{"compound": "ordered Sn0.5Ge0.5", "space_group": "Cm, monoclinic", "method": "r²SCAN", "average Sn-site bond length (first coordination sphere) [Å]": 2.949}
{"compound": "Sn3STe2", "space_group": "Cm, monoclinic", "method": "r²SCAN", "average Sn-site bond length (first coordination sphere) [Å]": 3.117}